Within r2SCAN on HSE06 geometries, a nearest-neighbor V_{O}–F_{O} pair in zircon-type ZrSiO4 (charge 0, spin 1/2, about Cs symmetry, nucleus: Zr with 7 O at 2.10 to 2.29 Å, 3.01 Å from the atom with the most spin) (remark: hardly checked against measurements for such a metal; this charge is never the stable one; much of the isotropic part may be the PAW potential's error; the isotropic part is numerically unsure by about 3 MHz; the orbital term is left out, and may be large; the isotropic part lacks core polarization; in a test radical the isotropic part was over 25% off the all-electron value) is found to have a ⁹¹Zr isotropic hyperfine coupling constant of -13.9 MHz. Within PBE0-D3(BJ)/SMD//B3LYP-D4, the aqueous reaction of water with the SiO2 model cluster Si(OSiH3)F2-OSiH3 that breaks the Si–O bond (no further explicit waters, etchant at 1 mol/L, direct path with no adduct) (remark: this method missed its lab check; the change with temperature is unreliable) is found to have a decadic logarithm of the Eyring–Polanyi rate per bond in s⁻¹ at 80 °C in neat water of -6.3 and a decadic logarithm of the Eyring–Polanyi rate per bond in s⁻¹ at 160 °C in neat water of -3.7. the intermediate in aqueous H2O2 oxidation of the Ga-As bond in the GaCl2(H2O)-AsH2 GaAs cluster model (3 further explicit waters, etchant at 1 mol/L, multistep oxidation; at this point: with the bond whole and no new group other than water on the metal after the oxidant has split) was studied in ωB97M-V/SMD//B3LYP-D4, where its WBI(Ga–As_leaving) equals 0.47 and its IAO charge on the leaving As equals 0.76 e. Within PBEsol on HSE06 geometries, Ba on Hf's site next to Ti on Hf's site in monoclinic HfO2 (space group P21/c) (charge -3, spin 1/2, about C1 symmetry, nucleus: Hf with 7 O at 2.01 to 2.26 Å, 3.84 Å from the atom with the most spin) (remark: hardly checked against measurements for such a metal; the isotropic part lacks core polarization) is found to have a ¹⁷⁷Hf Fermi contact hyperfine interaction of 10.8 MHz and a dipolar ¹⁷⁷Hf hyperfine coupling constant T (A∥ = a_iso + 2T) of 0.51 MHz. The etch step *Zr + *OH + HF(g) + HF(g) → *Zr-F + HF(g) + H2O(g) (HF turning OH into H2O, with a second HF as the proton's relay) on hydroxylated monoclinic ZrO2(-111), with 2.3 terminal OH, 2.3 bridging OH and 2.3 H2O per nm² (1.33 nm² cell) was studied in HSE06-D3(BJ)//r2SCAN+rVV10 (remark: not checked against measurements; the product is barely a minimum), where its reaction energy from separated reactants to adsorbed products equals -1.59 eV and its E_des (both gaseous products together) equals 1.12 eV. The As_{i} defect in rock-salt PbS was studied in DD-RSH-CAM (remark: a lower state may be missing; the guest may have taken a host atom's site; a charge may not be stable; a further charge may be stable; this method missed its lab check), where its upper limit of the stable charge-state range equals 3 e. Within HISS, an As monovacancy near the interface of Al2O3-capped, In-terminated InAs(001) (2.0 Å into the InAs from interface 1, the upper cation-terminated (001) face of InAs against Al2O3) (remark: one site in one model; a metastable level in HSE06; includes a wider rearrangement of the stack; the defect moves or rebonds away from this site; the same calculation in HSE06 missed its lab check) is found to have a (+3/+2) charge transition level above the VBM of InAs of 0.54 eV. Mg on In's site next to P on In's site in zinc-blende InP (space group F-43m) (in its lowest form at each charge) was studied in r2SCAN, where its algebraically smallest eigenvalue of P_ij, the elastic dipole tensor, in the 0 charge state (positive if the crystal expands) equals -9.0 eV, its P_2 (q = 0), elastic dipole tensor eigenvalue with P_1 ≤ P_2 ≤ P_3 (positive for expansion) equals -7.9 eV and its maximum eigenvalue of the elastic dipole tensor P_ij for q = 0 (positive = expansive) equals -1.0 eV.